DFT results

compound & case & method & min. Ti-N bond distance [Å] & length of the longest titanium–nitrogen bond [Å] & Ti–I bond length to the adsorbate [Å] \\
\hline
clean (100) surface of TiN & surface Ti atom (bonded to 5 N, and to I of the adsorbate; 0.1 Å below the adsorbate-free surface's top heavy atom) beside intact adsorbed EtI, coverage = 0.86/nm2 & r2SCAN+rVV10 & 2.04 & 2.13 & 3.07 \\